Calculated properties

When SrCrO4 (P21/c) is measured, the refractive index is 2.01.
Q: What does r2SCANh give for SrCrO4 (strontium chromate(VI)) in Pnma?
A: The threshold energy for strong absorption (10 per micrometer) is 3.759 eV, the reflectance (589 nm) is 14.31 %, the refractive index at a wavelength of 589 nm is 2.217, the extinction coefficient k at 589 nm is 0.000, the refractive index at a wavelength of 193 nm is 2.051 and the extinction coefficient k at 193 nm is 1.166.

Task: estimate the HSE06 result for Cd4ZnS5 in I-4m2.
Answer: threshold energy for strong absorption (10 per micrometer) 3.550 eV, reflectance (589 nm) 17.58 %, refractive index at a wavelength of 589 nm 2.444, refractive index at a wavelength of 193 nm 3.017 and extinction coefficient k at 193 nm 1.200

Q: What does r2SCAN+rVV10 give for AgBC4N4 (silver tetracyanoborate) in P-43m?
A: The threshold energy for strong absorption (10 per micrometer) is 4.666 eV, the reflectance (589 nm) is 6.186 %, the refractive index at a wavelength of 589 nm is 1.662, the extinction coefficient k at 589 nm is 0.000, the refractive index at a wavelength of 193 nm is 1.611 and the extinction coefficient k at 193 nm is 0.007.

Task: estimate the revM06 result for hexagonal strontium nickelate in P63/mmc (at a pressure of 6 GPa).
Answer: threshold energy for strong absorption (10 per micrometer) 5.465 eV, reflectance (589 nm) 14.50 %, refractive index at a wavelength of 589 nm 2.230, extinction coefficient k at 589 nm 0.000, refractive index at a wavelength of 193 nm 2.324 and extinction coefficient k at 193 nm 1.606

In experiments on MgO (Fm-3m), the refractive index is 1.7 (approximate).
Task: estimate the HSE06 result for MgO (magnesium monoxide) in R3m.
Answer: threshold energy for strong absorption (10 per micrometer) 5.722 eV, reflectance (589 nm) 5.652 %, refractive index at a wavelength of 589 nm 1.624, extinction coefficient k at 589 nm 0.000, refractive index at a wavelength of 193 nm 1.856 and extinction coefficient k at 193 nm 0.235

Q: What does r2SCAN+D3(BJ) give for ScHSSe in Cmc21 (+3% biaxial strain in (010), no Poisson relaxation)?
A: The threshold energy for strong absorption (10 per micrometer) is 2.545 eV, the reflectance (589 nm) is 22.48 %, the refractive index at a wavelength of 589 nm is 2.798, the extinction coefficient k at 589 nm is 0.114, the refractive index at a wavelength of 193 nm is 1.688 and the extinction coefficient k at 193 nm is 1.007.

Q: What does PBEsol give for CdZrSi2O7 in C2?
A: The threshold energy for strong absorption (10 per micrometer) is 4.886 eV, the reflectance (589 nm) is 10.25 %, the refractive index at a wavelength of 589 nm is 1.942, the extinction coefficient k at 589 nm is 0.000, the refractive index at a wavelength of 193 nm is 1.942 and the extinction coefficient k at 193 nm is 0.656.

Task: estimate the TASK result for Al3InN4 in Pm-3m.
Answer: threshold energy for strong absorption (10 per micrometer) 5.768 eV, reflectance (589 nm) 13.93 %, refractive index at a wavelength of 589 nm 2.191, extinction coefficient k at 589 nm 0.000, refractive index at a wavelength of 193 nm 2.767 and extinction coefficient k at 193 nm 0.284

Q: What does HSE06 give for Na2O in Pnma?
A: The threshold energy for strong absorption (10 per micrometer) is 4.101 eV, the reflectance (589 nm) is 6.273 %, the refractive index at a wavelength of 589 nm is 1.668, the extinction coefficient k at 589 nm is 0.000, the refractive index at a wavelength of 193 nm is 1.740 and the extinction coefficient k at 193 nm is 0.452.

Task: estimate the HSE06 result for ScGaN2 in P-3m1.
Answer: threshold energy for strong absorption (10 per micrometer) 2.969 eV, reflectance (589 nm) 26.00 %, refractive index at a wavelength of 589 nm 3.080, extinction coefficient k at 589 nm 0.040, refractive index at a wavelength of 193 nm 2.939 and extinction coefficient k at 193 nm 1.536

When SrTe (Fm-3m) is measured, the refractive index is 2.408 (at 589 nm).
Task: estimate the HSE06 result for CsCl-type strontium monotelluride in Pm-3m.
Answer: threshold energy for strong absorption (10 per micrometer) 2.622 eV, reflectance (589 nm) 23.97 %, refractive index at a wavelength of 589 nm 2.918, extinction coefficient k at 589 nm 0.012, refractive index at a wavelength of 193 nm 1.532 and extinction coefficient k at 193 nm 1.954

Q: What does r2SCAN give for Cu2AlBS4 in P1?
A: The threshold energy for strong absorption (10 per micrometer) is 2.563 eV, the reflectance (589 nm) is 25.25 %, the refractive index at a wavelength of 589 nm is 2.993, the extinction coefficient k at 589 nm is 0.272, the refractive index at a wavelength of 193 nm is 2.495 and the extinction coefficient k at 193 nm is 1.557.

As measured, unstrained GaAs (F-43m) has a refractive index of 3.27 (at 12005 nm, 300 K).
Q: What does r2SCAN+D4 give for WZ gallium monoarsenide ([0001]–[1-100] shear strain: +3.6%)?
A: The threshold energy for strong absorption (10 per micrometer) is 2.431 eV, the reflectance (589 nm) is 34.44 %, the refractive index at a wavelength of 589 nm is 3.828, the extinction coefficient k at 589 nm is 0.222, the refractive index at a wavelength of 193 nm is 1.403 and the extinction coefficient k at 193 nm is 2.859.

Q: What does PBEsol give for MgZnC in F-43m?
A: The threshold energy for strong absorption (10 per micrometer) is 2.202 eV, the reflectance (589 nm) is 32.40 %, the refractive index at a wavelength of 589 nm is 3.594, the extinction coefficient k at 589 nm is 0.403, the refractive index at a wavelength of 193 nm is 2.079 and the extinction coefficient k at 193 nm is 2.801.

In the lab, unstrained TiO2 (anatase, I41/amd) shows a refractive index of 2.54 (at 550 nm, mean over crystal directions).
Q: What does r2SCAN give for anatase titanium(IV) oxide (-1.5% uniaxial strain parallel to [100])?
A: The threshold energy for strong absorption (10 per micrometer) is 3.382 eV, the refractive index at a wavelength of 589 nm is 2.627, the extinction coefficient k at 589 nm is 0.000 and the refractive index at a wavelength of 193 nm is 1.908.

Task: estimate the HSE06 result for ZnGa2S2TeSe in P1.
Answer: threshold energy for strong absorption (10 per micrometer) 3.362 eV, reflectance (589 nm) 20.50 %, refractive index at a wavelength of 589 nm 2.655, extinction coefficient k at 589 nm 0.000, refractive index at a wavelength of 193 nm 2.591 and extinction coefficient k at 193 nm 1.918

Task: estimate the HSE06 result for cubic double perovskite strontium aluminum tantalate (+1% uniaxial strain parallel to [110]).
Answer: threshold energy for strong absorption (10 per micrometer) 5.493 eV, reflectance (589 nm) 11.62 %, refractive index at a wavelength of 589 nm 2.034, extinction coefficient k at 589 nm 0.000, refractive index at a wavelength of 193 nm 2.283 and extinction coefficient k at 193 nm 1.659

Q: What does v2-sregTM give for B6As5Sb in Pm?
A: The threshold energy for strong absorption (10 per micrometer) is 3.217 eV, the reflectance (589 nm) is 30.60 %, the refractive index at a wavelength of 589 nm is 3.476, the extinction coefficient k at 589 nm is 0.005, the refractive index at a wavelength of 193 nm is 2.114 and the extinction coefficient k at 193 nm is 3.417.

Task: estimate the TPSSh result for Ga3AlSe3S in P3m1 (at 4.5 GPa).
Answer: threshold energy for strong absorption (10 per micrometer) 3.440 eV, reflectance (589 nm) 23.85 %, refractive index at a wavelength of 589 nm 2.909, extinction coefficient k at 589 nm 0.001, refractive index at a wavelength of 193 nm 2.407 and extinction coefficient k at 193 nm 2.515

Task: estimate the HSE06 result for Cs2SnCl4I2 in I4/mmm.
Answer: threshold energy for strong absorption (10 per micrometer) 3.584 eV, reflectance (589 nm) 9.726 %, refractive index at a wavelength of 589 nm 1.906, extinction coefficient k at 589 nm 0.000, refractive index at a wavelength of 193 nm 2.286 and extinction coefficient k at 193 nm 0.641

Q: What does r2SCAN give for MgBi4O8 in P-1?
A: The threshold energy for strong absorption (10 per micrometer) is 1.629 eV, the reflectance (589 nm) is 18.43 %, the refractive index at a wavelength of 589 nm is 2.368, the extinction coefficient k at 589 nm is 0.519, the refractive index at a wavelength of 193 nm is 2.005 and the extinction coefficient k at 193 nm is 1.643.

Task: estimate the r2SCAN result for Ca2As2O7 (dicalcium diarsenate) in P-1.
Answer: threshold energy for strong absorption (10 per micrometer) 5.400 eV, reflectance (589 nm) 7.574 %, refractive index at a wavelength of 589 nm 1.759, extinction coefficient k at 589 nm 0.000, refractive index at a wavelength of 193 nm 2.046 and extinction coefficient k at 193 nm 0.369

In the lab, Kr (solid, Fm-3m) shows a refractive index of 1.346 (at 546.1 nm, solid at the triple point).
Q: What does LDA give for Kr (krypton) in P63/mmc?
A: The threshold energy for strong absorption (10 per micrometer) is 7.587 eV, the reflectance (589 nm) is 5.262 %, the refractive index at a wavelength of 589 nm is 1.595, the extinction coefficient k at 589 nm is 0.000, the refractive index at a wavelength of 193 nm is 1.810 and the extinction coefficient k at 193 nm is 0.000.

Q: What does PBEsol give for BaSrO4 in C2/m (at a pressure of 4 GPa)?
A: The threshold energy for strong absorption (10 per micrometer) is 5.921 eV, the reflectance (589 nm) is 11.26 %, the refractive index at a wavelength of 589 nm is 2.010, the extinction coefficient k at 589 nm is 0.000, the refractive index at a wavelength of 193 nm is 2.615 and the extinction coefficient k at 193 nm is 0.427.

Task: estimate the DD-PBE0 result for CBrN in I4mm (at a pressure of 2 GPa).
Answer: threshold energy for strong absorption (10 per micrometer) 8.975 eV, reflectance (589 nm) 5.827 %, refractive index at a wavelength of 589 nm 1.636, extinction coefficient k at 589 nm 0.000, refractive index at a wavelength of 193 nm 1.830 and extinction coefficient k at 193 nm 0.000

Q: What does PBEsol give for double perovskite tricalcium tungstate (+2.4% uniaxial strain parallel to [100])?
A: The threshold energy for strong absorption (10 per micrometer) is 3.593 eV, the reflectance (589 nm) is 16.46 %, the refractive index at a wavelength of 589 nm is 2.365, the extinction coefficient k at 589 nm is 0.000, the refractive index at a wavelength of 193 nm is 1.977 and the extinction coefficient k at 193 nm is 0.313.

Task: estimate the HSE06 result for Y3GaO6 in Cmc21.
Answer: threshold energy for strong absorption (10 per micrometer) 6.319 eV, reflectance (589 nm) 9.826 %, refractive index at a wavelength of 589 nm 1.913, extinction coefficient k at 589 nm 0.000, refractive index at a wavelength of 193 nm 2.401 and extinction coefficient k at 193 nm 0.176

Task: estimate the DD-r2SCANH result for SbNO2F6 in Cmmm (at a pressure of 4 GPa).
Answer: threshold energy for strong absorption (10 per micrometer) 9.949 eV, reflectance (589 nm) 3.171 %, refractive index at a wavelength of 589 nm 1.433, extinction coefficient k at 589 nm 0.000, refractive index at a wavelength of 193 nm 1.494 and extinction coefficient k at 193 nm 0.000

Task: estimate the HSE06 result for Li4CdN2 in C2/m (+1.2% isotropic strain within the (0001) plane).
Answer: threshold energy for strong absorption (10 per micrometer) 2.877 eV, reflectance (589 nm) 21.01 %, refractive index at a wavelength of 589 nm 2.692, refractive index at a wavelength of 193 nm 1.664 and extinction coefficient k at 193 nm 1.465

Task: estimate the GW (G0W0@PBEsol) result for Y2Se3 (diyttrium triselenide) in P-3m1 ([1-100]–[0001] shear strain: +1.5%).
Answer: threshold energy for strong absorption (10 per micrometer) 2.881 eV, reflectance (589 nm) 26.78 %, refractive index at a wavelength of 589 nm 3.145, extinction coefficient k at 589 nm 0.000, refractive index at a wavelength of 193 nm 2.179 and extinction coefficient k at 193 nm 2.187

Q: What does rev-vdW-DF2 give for orthorhombic silicon(IV) sulfide (remark: doubtful: it relaxed to a cell whose proportions differ from the given one's by over 8%)?
A: The threshold energy for strong absorption (10 per micrometer) is 3.903 eV, the reflectance (589 nm) is 16.99 %, the refractive index at a wavelength of 589 nm is 2.403, the extinction coefficient k at 589 nm is 0.000, the refractive index at a wavelength of 193 nm is 3.000 and the extinction coefficient k at 193 nm is 1.485.

Task: estimate the evGW0@r2SCAN result for Bi3GaS3Te3 in Pm (+2.4% isotropic strain within the (001) plane).
Answer: threshold energy for strong absorption (10 per micrometer) 2.123 eV, reflectance (589 nm) 42.05 %, refractive index at a wavelength of 589 nm 4.644, extinction coefficient k at 589 nm 0.446, refractive index at a wavelength of 193 nm 0.919 and extinction coefficient k at 193 nm 1.796